First-principles data

We ran optB86b-vdW on r2SCAN geometries on Ag diffusing by the vacancy mechanism in HfB2 (hafnium diboride) (space group P6/mmm) (Hf sublattice, paired with V_Hf, rich limits at the elemental references or the onset of spontaneous vacancy formation, other compounds not considered) (remark: the same calculation in r2SCAN missed its lab check; may not be converged with the cell's size; diffusion in real samples may be far faster) and found that its activation energy of diffusion with equilibrium vacancies (Hf-rich) is 9.81 eV and its activation energy of diffusion with equilibrium vacancies (B-rich) is 6.68 eV.

We ran binary-encounter-Bethe (BEB) theory on G0W0 levels//ωB97X-D3(BJ) on gaseous BH3(PMe3) (name: trihydrido(trimethylphosphine)boron) (remark: not checked against measurements) and found that its total electron-impact ionization cross section at 12 eV is 0.679 Å², its total electron-impact ionization cross section at 15 eV is 2.36 Å², its total electron-impact ionization cross section at 20 eV is 6.36 Å², its total electron-impact ionization cross section at 30 eV is 11.9 Å², its total electron-impact ionization cross section at 50 eV is 16.0 Å² and its total electron-impact ionization cross section at 70 eV is 16.6 Å².

When an ordered monolayer of the phosphonic acid C10H6F17O3P (R-PO(OH)2 → RPO3H* + ½ H2, R = 1H,1H,2H,2H-perfluorodecyl) on bare Al(111) (3.63 molecules per nm², 1 per cell) is calculated with optB88-vdW on rev-vdW-DF2 geometries (remark: this kind of calculation missed its lab check; such changes were mostly too negative; noisy by about 0.05 eV; a thicker slab binds a little more weakly), the change in work function on coating is 0.54 eV.

We ran RPBE//r2SCAN+rVV10 on the etch step *GaF + HF(g) → *GaF-F + H (on 1 Sb), where F is shared with Ga (HF splitting its H-F bond; once the site has reacted with 1 HF) on clean GaSb(110) (cell area 1.58 nm²) (remark: not checked against measurements) and found that its activation barrier (from the adsorbed state) is 0.75 eV, its transition-state energy (relative to the separated reactants) is 0.40 eV and its reverse barrier is 0.33 eV.